DFT results

formula, case, theory, remark, ground-state QTAIM charge of C [e], full span of initial-state C 1s XPS shifts within the set of like atoms (highest − lowest) [eV]
clean α-Al2O3(1-102), "C atom (in C5H7O2; bonded to O and 2 C; one of 2 alike) of reacted acetylacetone (enol) (split into C5H7O2 (on Al) and H (on O)), coverage 0.82 × 10¹⁴ cm⁻²", r2SCAN on r2SCAN+rVV10 geometries, other products may be lower, 0.78, 0.29